Pt5GeSi in P4/mmm | r2SCAN | real relative permittivity (n² − k²) at 633 nm: 3.8 | imaginary relative permittivity (2nk) at 633 nm: 46
Sc3MgHf2 in P4/mmm | r2SCAN | real relative permittivity (n² − k²) at 633 nm: -2.7 | imaginary relative permittivity (2nk) at 633 nm: 18
Sc5Mg2Ni2Cu in P4/mbm | r2SCAN | real relative permittivity (n² − k²) at 633 nm: -4.3 | imaginary relative permittivity (2nk) at 633 nm: 14
Mg4Pd7Ga6 in Im-3m | r2SCAN | real relative permittivity (n² − k²) at 633 nm: -15 | imaginary relative permittivity (2nk) at 633 nm: 16
SrCa2MgAu4 in R-3m | r2SCAN | real relative permittivity (n² − k²) at 633 nm: -9.3 | imaginary relative permittivity (2nk) at 633 nm: 11
Y2InAl in P4/mmm | r2SCAN | real relative permittivity (n² − k²) at 633 nm: -4.3 | imaginary relative permittivity (2nk) at 633 nm: 28
EuCuGa3 in I4mm | r2SCAN | real relative permittivity (n² − k²) at 633 nm: -5.3 | imaginary relative permittivity (2nk) at 633 nm: 23
YNi2GaSi in P4/nmm | r2SCAN | real relative permittivity (n² − k²) at 633 nm: -4.0 | imaginary relative permittivity (2nk) at 633 nm: 14
Zr6TiBi2 in P-62m | r2SCAN | real relative permittivity (n² − k²) at 633 nm: -1.9 | imaginary relative permittivity (2nk) at 633 nm: 23
Ca7Sn3N2 in Cmmm | r2SCAN | real relative permittivity (n² − k²) at 633 nm: 11 | imaginary relative permittivity (2nk) at 633 nm: 10
Rb2Na(O2)4 in C2/m | r2SCAN | real relative permittivity (n² − k²) at 633 nm: 1.6 | imaginary relative permittivity (2nk) at 633 nm: 0.01
CoNiPd2As2 in Ibam | r2SCAN | real relative permittivity (n² − k²) at 633 nm: 2.6 | imaginary relative permittivity (2nk) at 633 nm: 16
BaPt2Zn3 in P6/mmm | r2SCAN | real relative permittivity (n² − k²) at 633 nm: -9.1 | imaginary relative permittivity (2nk) at 633 nm: 9.0
Sc2MnAl3 in P6_3/mmc | r2SCAN | real relative permittivity (n² − k²) at 633 nm: -2.4 | imaginary relative permittivity (2nk) at 633 nm: 21
La2Ir4ZnSb3 in P-4m2 | r2SCAN | real relative permittivity (n² − k²) at 633 nm: 4.6 | imaginary relative permittivity (2nk) at 633 nm: 16
ZrAg2 in I4/mmm | r2SCAN | real relative permittivity (n² − k²) at 633 nm: -2.2 | imaginary relative permittivity (2nk) at 633 nm: 24
SrAu3Ge2 in C2/m | r2SCAN | real relative permittivity (n² − k²) at 633 nm: -4.2 | imaginary relative permittivity (2nk) at 633 nm: 18
Y4Rh2CuGa in P4/mmm | r2SCAN | real relative permittivity (n² − k²) at 633 nm: -1.3 | imaginary relative permittivity (2nk) at 633 nm: 8.0
Pr3Si2 in P4/mbm | r2SCAN | real relative permittivity (n² − k²) at 633 nm: 1.6 | imaginary relative permittivity (2nk) at 633 nm: 15
SrTiPt2Al in I-4m2 | r2SCAN | real relative permittivity (n² − k²) at 633 nm: 3.6 | imaginary relative permittivity (2nk) at 633 nm: 17
La12Ni6Zn in Im-3 | r2SCAN | real relative permittivity (n² − k²) at 633 nm: -7.7 | imaginary relative permittivity (2nk) at 633 nm: 17
Y3Au2Sn4 in C2/m | r2SCAN | real relative permittivity (n² − k²) at 633 nm: 5.6 | imaginary relative permittivity (2nk) at 633 nm: 17
HfIrPdGa in F-43m | r2SCAN | real relative permittivity (n² − k²) at 633 nm: 6.0 | imaginary relative permittivity (2nk) at 633 nm: 9.1
Pd9Si2Sb in P4/mmm | r2SCAN | real relative permittivity (n² − k²) at 633 nm: -3.0 | imaginary relative permittivity (2nk) at 633 nm: 36